r²SCAN+rVV10 run on cobalt iron selenide (Co₂FeSe₄) in No. 12 finished: ρ = 6.85 g cm⁻³, decomposition energy (negative if stable) = 42 meV atom⁻¹, cohesive energy Ec = 3.99 eV atom⁻¹, DOS at EF = 0.35 per eV per atom
r²SCAN+rVV10 run on cesium palladium telluride (Cs₂Pd₃Te₄) in No. 69 finished: ρ = 6.18 g cm⁻³, decomposition energy (negative if stable) = -35 meV atom⁻¹, cohesive energy Ec = 3.52 eV atom⁻¹
r2SCAN run on Mg2SnGeN4 in Pmn21 finished: ρ = 4.82 g cm⁻³, decomposition energy (negative if stable) = 19 meV atom⁻¹, cohesive energy Ec = 4.31 eV atom⁻¹
r2SCAN run on silver cadmium gallium telluride (AgCdGaTe₃) in No. 8 finished: ρ = 5.77 g cm⁻³, decomposition energy (negative if stable) = 22 meV atom⁻¹, cohesive energy Ec = 2.66 eV atom⁻¹
r2SCAN run on YbAgGe in P-62m finished: ρ = 9.49 g cm⁻³, decomposition energy (negative if stable) = -18 meV atom⁻¹, cohesive energy Ec = 3.49 eV atom⁻¹, DOS at EF = 1.73 per eV per atom; vs observed: density 9.801 g/cm³ (ZrNiAl type, 298 K, from lattice constants)
r2SCAN run on TaVMo2B4 in Amm2 finished: ρ = 9.48 g cm⁻³, decomposition energy (negative if stable) = 12 meV atom⁻¹, cohesive energy Ec = 6.79 eV atom⁻¹, DOS at EF = 0.44 per eV per atom
r²SCAN+rVV10 run on NaCl-type InSe finished: ρ = 6.50 g cm⁻³, decomposition energy (negative if stable) = 98 meV atom⁻¹, cohesive energy Ec = 3.23 eV atom⁻¹, DOS at EF = 0.50 per eV per atom; vs observed: InSe (phase not stated): density 5.55 g/cm³
r2SCAN run on intermetallic Ni₆Zn₅Al in No. 10 finished: ρ = 8.43 g cm⁻³, decomposition energy (negative if stable) = 0 meV atom⁻¹, cohesive energy Ec = 3.56 eV atom⁻¹, DOS at EF = 0.29 per eV per atom
r2SCAN run on BaBiO(BO₃) in No. 62 finished: ρ = 6.46 g cm⁻³, decomposition energy (negative if stable) = -16 meV atom⁻¹, cohesive energy Ec = 5.50 eV atom⁻¹
r2SCAN run on intermetallic LaAu₃ in No. 194 finished: ρ = 13.36 g cm⁻³, cohesive energy Ec = 4.27 eV atom⁻¹, DOS at EF = 0.35 per eV per atom
r²SCAN+rVV10 run on CdAlSbTe in R3m finished: ρ = 5.11 g cm⁻³, decomposition energy (negative if stable) = 15 meV atom⁻¹, cohesive energy Ec = 2.96 eV atom⁻¹
r²SCAN+rVV10 run on ThCr₂Ge₂C in No. 123 finished: ρ = 8.95 g cm⁻³, decomposition energy (negative if stable) = 40 meV atom⁻¹, cohesive energy Ec = 5.35 eV atom⁻¹, DOS at EF = 0.51 per eV per atom
HSE06 run on Hf₂AlN MAX phase finished: ρ = 10.55 g cm⁻³, decomposition energy (negative if stable) = 15 meV atom⁻¹
r2SCAN run on Hf2Pd in I4/mmm finished: ρ = 13.31 g cm⁻³, decomposition energy (negative if stable) = -46 meV atom⁻¹, cohesive energy Ec = 6.12 eV atom⁻¹, DOS at EF = 0.58 per eV per atom
r²SCAN+rVV10 run on LaSnBi in Cmcm finished: ρ = 8.55 g cm⁻³, cohesive energy Ec = 4.21 eV atom⁻¹, DOS at EF = 0.405 per eV per atom
r²SCAN+rVV10 run on chalcopyrite Ga₀.₅Al₀.₅N finished: ρ = 4.78 g cm⁻³, decomposition energy (negative if stable) = 14 meV atom⁻¹, cohesive energy Ec = 5.27 eV atom⁻¹